Computed values

PBEsol ΔSCF on r2SCAN+rVV10 geometries gives a surface Cu atom (bonded to 8 Cu, and to F of the adsorbate; 0.1 Å above the adsorbate-free surface's top heavy atom; one of 6 alike) beside reacted SF6 (split into F3S (with no bond to the surface) and 3 × F (on Cu)) on adsorbate-free Cu(100) (θ = 0.99 nm⁻²) (remark: its lab check passed, but had no case like this; other products may be lower) a Cu 2p3/2 core-level binding energy relative to EF (calibrated against one experimental peak) of 932.21 eV and a ΔEB(Cu 2p3/2) relative to the substrate line of -0.60 eV.